First-principles data

Formula & Symmetry & System & Theory & Remark & Result \\
\hline
diamond-cubic Ge & Fd-3m & As on Ge's site next to a vacancy of Ge, at the measured lattice, charge -2, spin 1/2, about Cs symmetry, nucleus: Ge with 4 Ge at 2.45 to 2.49 Å, 4.32 Å from the atom with the most spin, mean of 2 alike & hybrid DFT (HSE06) & probably depends on the cell's size; sensitive to the k-mesh & net unpaired spin inside the atomic Voronoi polyhedron 0.036 electrons; site-projected net spin of s character (PAW sphere) 0.003 electrons; local p-channel spin population (PAW-sphere projection) 0.019 electrons; integrated d spin density inside the atomic PAW sphere 0.001 electrons \\
amorphous In-Ga-Zn oxide (In:Ga:Zn = 1:2:1) & - & O atom (bonded to 1 In and 2 Ga; 3.44 Å from the defect) at an O vacancy holding one H (charge -1; as H on metal; the missing O was bonded to 1 In, 1 Ga and 1 Zn; nearest metals Zn at 1.7 Å, Ga at 1.9 Å, In at 2.6 Å, Ga at 3.0 Å and Ga at 3.4 Å) & DFT (r2SCAN) & such values missed their lab check; a learned potential made the glass; it may ionize in a larger cell; metals trap two of the electrons, and in HSE06 such forms are almost never as stable as charge +1 & NQCC C_Q for ¹⁷O 5.09 MHz; electric-field-gradient (EFG) asymmetry η 0.14 \\
MgZn3Se4 & P-43m & Cd on Mg's site, an ordered alloy & hybrid DFT (HSE06) & - & nearest-neighbour Cd–Se distance, charge state 0 2.61 angstrom; Cd displacement from the ideal lattice site, charge state 0 0.01 angstrom \\
gaseous Zr(OMe)4(NH3) & - & name: amminetetramethoxozirconium & G0W0@ωB97X-D3(BJ)//ωB97X-D3(BJ) & not checked against measurements & vertical ionization energy from occupied level 1 (counted from the HOMO, degenerate levels as one) 9.5 eV; vertical ionization energy from occupied level 2 (counted from the HOMO, degenerate levels as one) 10.0 eV; vertical ionization energy from occupied level 3 (counted from the HOMO, degenerate levels as one) 10.3 eV; vertical ionization energy from occupied level 4 (counted from the HOMO, degenerate levels as one) 10.6 eV; vertical ionization energy from occupied level 5 (counted from the HOMO, degenerate levels as one) 12.3 eV; vertical ionization energy from occupied level 6 (counted from the HOMO, degenerate levels as one) 14.3 eV \\
gas-phase proton-transfer reaction Ta(CH$_3$O)$_4$(NH$_2$) + NH$_3$ → Ta(CH$_3$O)$_3$(NH$_2$)$_2$ + CH$_3$OH & - & - & PBE0-D3(BJ)//ωB97X-D3(BJ) & the same calculation in ωB97M-V missed its lab check on activation energies; the saddle lies below the separated products & activation enthalpy at 298 K relative to the separated reactants on the singlet surface 11.8 kJ mol⁻¹ \\
Si–Si bond scission by OH⁻ in water for the silicon model cluster Si(SiH$_3$)F$_2$–SiH$_3$ & - & 6 additional explicit water molecules, 1 M etchant, associative mechanism & r2SCAN-D4/SMD//B3LYP-D4 & this method missed its lab check; the change with temperature is unreliable; the vibrations don't confirm a saddle & log₁₀(k$_{TST}$/s⁻¹) per bond (80 °C, [etchant] = 1 M) 7.0 \\
pristine monoclinic HfO$_2$(001) & - & surface Hf atom (bonded to 6 O, and to F of the adsorbate; 1.1 Å below the adsorbate-free surface's top heavy atom) beside intact adsorbed SiF4, 0.95 nm⁻² coverage & r2SCAN ΔSCF on r2SCAN+rVV10 geometries & its lab check passed, but had no case like this; the surface is metastable, as it has a lower form; at best metastable, as a reacted form is lower; a bond of the surface opens; less sure for a transition metal in a compound & Hf 4f7/2 BE shift from the substrate signal 0.29 eV; initial-state contribution to the Hf 4f7/2 core-level shift relative to the substrate peak 0.08 eV; final-state relaxation term in BE(Hf 4f7/2) − BE(substrate Hf 4f7/2) 0.21 eV \\
vitreous GeO$_2$ & - & one He atom, at one cell's bottleneck, in a ring of 7 Ge and 7 O atoms, centred 1.95 Å from the nearest atom of the undisturbed glass, closest contact He to O 2.32 Å & PBE0-D3(BJ) on r2SCAN+rVV10 geometries & not checked against measurements; a learned potential made the glass & energy barrier for permeation from the gas phase to the highest saddle point on the most favourable path through the glass 0.42 eV; diffusion energy barrier ΔE$_{diff}$ (top of the easiest pathway through the glass, with the lowest-energy site as zero) 0.44 eV \\
gallium zinc oxide (amorphous, 1 Ga per 5 Zn) & - & O atom (bonded to 1 Ga and 2 Zn; 3.74 Å from the defect) at interstitial H (charge -1; as a hydroxyl; nearest metals Ga at 2.4 Å, Zn at 2.4 Å, Zn at 2.8 Å, Zn at 3.0 Å and Zn at 3.1 Å) & DFT (r2SCAN) & not checked against measurements; a learned potential made the glass; metals trap two of the electrons, and in HSE06 such forms are almost never as stable as charge +1; includes a lasting rearrangement of the glass; without the cell's charged background, about 0.2 eV higher per unit of positive charge; with the core hole its sign may differ & initial-state contribution to the O 1s binding energy shift from the average over O atoms in the defect-free film -0.20 eV; change in the atom's initial-state O 1s binding energy on introducing the defect -0.02 eV \\
solid Cr(C13H16)(CO)3 (C13H16 has SMILES C1=CC(Cc2ccccc2)CCC1) & - & molecular solid, P21/c, 4 f.u. per primitive cell & rev-vdW-DF2 & - & ρ 1.502 g/cm^3; lattice constant along the unique axis 11.673 angstrom \\
metal-ferroelectric-metal stack of (111)-oriented Pca2_1 Hf$_{0.5}$Zr$_{0.5}$O$_2$ and Pt(111) electrodes at zero bias & - & 6 cation planes thick, ordered alloy, fcc Pt strained to fit the film, abrupt single-domain model, polarization counted from cubic fluorite, with Al in place of all the outermost cations and 1/2 O removed for each outermost cation at its top interface, polarized away from the top interface & r2SCAN+rVV10 & not checked against measurements; an electrode reconstructed & out-of-plane electric field E$_{film}$ (negative if opposed to the polarization P) -0.6 MV/cm \\
Ru(0001) + 1/4 ML O (hcp hollows, 2×2) & - & band of the bend of CH bonded to two C and two Ru (one mode per cell) at the reacting site after the step RuCp2 → C10H9Ru* + H* (RuCp2 dissociates at a C-H bond of a ring), 1.0 nm² per periodic cell & DFT-PBEsol & not checked against measurements; the product may have lower forms & infrared band strength per cell for out-of-plane polarisation 8.1 km/mol \\
the gas-phase reaction AlMe2(SiCl3) → AlMe2 + SiCl3 & - & - & a collision-limit estimate on ωB97M-V//PBE0-D3(BJ) & not checked against measurements & upper-bound log10 k(p→∞) at 200 °C, with k in s⁻¹ -16.5; upper-bound log10 k(p→∞) at 300 °C, with k in s⁻¹ -10.3; upper-bound log10 k(p→∞) at 400 °C, with k in s⁻¹ -6.0 \\
surface reaction CH$_3$N(CH)CH_ads → CH$_3$NCH_ads + CH_ads over Pt(111) & - & - & RPBE//rev-vdW-DF2 & - & E$_{TS}$ − E$_{IS}$, with the adsorbed reactant as initial state 1.04 eV \\
amorphous Si$_3$N$_4$ functionalized with NH$_2$ (4.3/nm²) and NH (4.3/nm²) & - & etch step (*N)2(*NH)Si(NH2) + HF(g) + H2O(g) → (*N)2(*NH)SiF + H2O(g) + NH3(g) (HF replacing NH2, with H2O as the proton's relay), Si site with initial Si-N bond lengths of 1.71, 1.71, 1.81 and 1.85 Å, cleavage of the 1.71 Å bond, 1.16 nm² surface cell & RPBE//r2SCAN+rVV10 & r2SCAN+rVV10 missed its lab check on barriers; a higher saddle may lie on the way; its edge-sharing tetrahedra may be unusually reactive; one patch of a glass that a learned potential made; one site of one small amorphous model; the saddle covers only part of the step; the surface is metastable, as it has a lower form & E$_{act}$ (adsorbed reactants → TS) 1.40 eV; E(TS) − E(separated reactants) 0.38 eV; reverse barrier from the adsorbed products 1.82 eV \\
gas-phase proton-transfer reaction SiHCl$_2$F + HF → SiHClF$_2$ + HCl & - & - & ωB97M-V//ωB97X-D3(BJ) & - & Eckart tunneling coefficient of the highest-lying transition state at 100 °C 1.1; Eckart tunneling coefficient of the highest-lying transition state at 200 °C 1; Eckart tunneling coefficient of the highest-lying transition state at 300 °C 1; Eckart tunneling coefficient of the highest-lying transition state at 400 °C 1 \\
aqueous-phase rupture of the Si–O linkage in Si(OH)F$_2$-OSiH$_3$, a cluster mimicking SiO$_2$, by a pair of HF molecules & - & 3 extra explicit H2O, [preassociated etchant] = 1 M, associative mechanism & LC-ωPBE-D3(BJ)/SMD//B3LYP-D4 & this method missed its lab check & relative Gibbs energy of the pre-reactive complex (25 °C, separated reactants as zero) 26.1 kJ mol⁻¹ \\
InGaZnO$_4$ (IGZO) & No. 10 & V$_\text{In}$–H$_\text{i}$, ordered-cation cell, In site, coordination number 6 (O), d$_{avg}$ = 2.19 Å, M = 1 μB (q = -1), M = 0 μB (q = -2) & HSE06 + one-dimensional multiphonon theory & such values missed their lab check badly, and real capture can be far faster & direct multiphonon electron capture cross-section at 300 K, charge state -1 2.4e-18 cm²; direct multiphonon electron capture cross-section at 150 K, charge state -1 4.5e-19 cm²; direct multiphonon electron capture cross-section at 450 K, charge state -1 5.4e-18 cm²; direct multiphonon electron capture coefficient at 300 K for the defect in charge state -1 5.7e-11 cm³/s; activation energy of the electron capture cross-section near 300 K, charge state -1 0.06 eV \\
atomic N adsorbed on α-cristobalite SiO$_2$(101) with 4.9 OCH$_3$ per nm² & - & coverage 0.61 per nm², reacted: NH2 (with H2 from the surface, on C) & r2SCAN+rVV10 & not checked against measurements; other products may be lower & E$_{ads}$ for reactive adsorption from the gas phase (negative if exothermic) -3.38 eV \\
TiN (titanium nitride) & No. 225 & P$_\text{i}$, minimum-energy configuration, P_N plus kicked-out N, P coordination 6 Ti + 2 N, off-lattice host N & DFT (r2SCAN) & rough, from a coarse k-mesh & relaxation volume 23.1 Å^3 \\
decomposition of chemisorbed or physisorbed CHNH to surface-bound HCN and H on Al/Ru-terminated RuAl(110) & - & - & harmonic transition-state theory on RPBE//rev-vdW-DF2 & - & decadic logarithm of the forward rate coefficient in s⁻¹ at 200 °C 2.0; decadic logarithm of the forward rate coefficient in s⁻¹ at 300 °C 4.0; decadic logarithm of the forward rate coefficient in s⁻¹ at 400 °C 5.5; base-10 logarithm of the per-site reverse rate constant in s⁻¹ at 300 °C and unit coverages 0.5 \\
transition state for acid hydrolysis of the Al-N bond of Al(NH$_2$)$_2$(NH$_3$)-NHAl(NH$_2$)$_2$(NH$_3$) (an AlN cluster model) by H$_3$O⁺ in water & - & 3 further explicit waters, etchant at 1 mol/L, hydrolysis; at this point: Al-N breaks & B3LYP-D4/C-PCM & - & r(Al–N_leaving) 2.931 angstrom; imag. freq. (abs. value) 175 cm^-1 \\
FeSi$_2$ (iron disilicide) & No. 123 & chemical (antisite) disorder, long-range order 0.74, with 1 for full order and 0 for random, initialized ferromagnetically, frozen ions, averaged over crystal directions & r2SCAN + Kubo-Greenwood on PBEsol geometries & not checked against measurements; the true value may be far higher, owing to localization; the host has few or slow carriers, so it may be off severalfold; not fully relaxed; this functional tends to overestimate metals' moments & single-spin-channel residual resistivity ρ$_0$ (spin parallel to the initial magnetisation) 590 μΩ-cm; residual resistivity ρ_↓ of the spin channel antiparallel to the initial magnetic moments 1100 μΩ-cm \\
adsorbed CHCF$_2$ on Rh(100) & - & - & r2SCAN+rVV10//rev-vdW-DF2 & the same calculation in rev-vdW-DF2 missed its lab check & E$_{form}$ (ref. CH$_4$(g), HF(g), H$_2$(g)) 2.88 eV \\
In on As's site near the interface of HfO2 on In-terminated InAs(001) & - & 5.0 Å into the InAs from interface 2, the lower cation-terminated (001) face of InAs against HfO2, at a site bonded to 4 In & hybrid DFT (HSE06) & one site in one model; its depth differs with its charge & net magnetic moment (spin only) in charge state +4 0.00 μB; d(In–As), shortest bond of the In atom, q = +4 2.826 angstrom; q$_{IAO}$(In), charge state +4 0.17 e \\
B-for-Si substitution at the CSL interface of B20 CoSi(001) and TiN(111) (N-terminated) & - & area per solute 1.15 nm², supercell with 6:15 surface cells, rotation angle 0°, in-plane strains in TiN of 1.5% and -2.4% & DFT (r2SCAN) & this method missed its lab check; an idealized interface, with no sites tried inside the TiN; r2SCAN probably overstates its magnetism; may not be fully relaxed; the host has moments that may be an artifact; the interface was relaxed in a higher electronic state & Rice-Wang change in work of separation per solute atom, solute on the TiN fracture surface (negative if embrittling) -0.49 eV; change in ideal work of separation per unit area on solute segregation, solute remaining on the TiN surface -0.07 J m-2 \\
substitutional carbon (C_O) with additional hydrogen near the a-SiO$_2$/a-InGaZnO$_4$ heterointerface & - & at a depth of 1.2 Å in amorphous SiO$_2$ from interface 1 & HISS & one site in one model; includes a wider rearrangement of the stack; an unsure charge correction; its depth differs with its charge; not checked against measurements & energy released on binding a free H atom, with the defect in charge state +2 both before and after 1.76 eV \\
amorphous phase of In-Ga-Zn-O with 3:2:1 cation stoichiometry & - & O atom (neighbours Ga at 1.86 Å (which has 5 O), Zn at 2.05 Å (4 O), In at 2.14 Å (5 O), In at 2.30 Å (6 O); 2.92 Å from the defect) at an O vacancy holding two H (charge 0; as two H on metals; the missing O was bonded to 2 In and 2 Ga; nearest metals Ga at 1.6 Å, Ga at 1.9 Å, In at 2.9 Å, In at 3.4 Å and In at 3.5 Å) & DFT (r2SCAN) & such values missed their lab check; a learned potential made the glass; includes a lasting rearrangement of the glass; the sign means little, as η is near 1 & NQCC C_Q for ¹⁷O -1.75 MHz; electric-field-gradient (EFG) asymmetry η 0.94 \\
atomic F on the Mo/Si-terminated tetragonal MoSi2(110) surface & - & 1.9 F atoms/nm², most stable site & r2SCAN+rVV10 on rescaled rev-vdW-DF2 geometries & the same calculation in rev-vdW-DF2 missed its lab check on pure metals & chemisorption energy of F relative to HF(g) − ½ H$_2$(g), negative if exothermic -1.10 eV \\
Si(111), with one H on each top Si atom & - & recoil ejection of SiH from the surface, kick 50° from the outward normal at a random open azimuth to the group SiH as a whole, which has 3 Si-Si bonds to the surface and whose Si lies 1.50 Å below the highest atom, 1.15 nm² cell at 0 K, one trajectory after a recoil of 10.3 eV & r2SCAN molecular dynamics & - & SiH displacement along the outward normal at t = 117.46 fs 3.51 angstrom; SiH displacement along the outward normal at t = 156.97 fs 4.01 angstrom; SiH displacement along the outward normal at t = 212.06 fs 4.50 angstrom \\
amorphous Ga2O3 & - & O atom (bonded to 3 Ga; 3.57 Å from the defect) at an O vacancy (charge +2; the missing O was bonded to 3 Ga; nearest metals Ga at 1.6 Å, Ga at 2.5 Å, Ga at 2.7 Å, Ga at 3.2 Å and Ga at 3.3 Å) & HSE06 on r2SCAN geometries & such values missed their lab check; a learned potential made the glass & NQCC C_Q for ¹⁷O 6.74 MHz \\
fivefold site on the (100) surface of ScF$_3$ & - & ligand transfer F* + AlCl(CH3)2 → CH3* + AlFCl(CH3), which hands CH3 to a top Sc atom (originally bonded to 5 F; already with 2 CH3 in place of as many F), 1.62 nm² slab cell & rev-vdW-DF2//r2SCAN+rVV10 & not checked against measurements; a ligand lies under the surface in that form & energy of reaction from isolated reactants to desorbed products, with the surface in its most stable structure found 0.84 eV \\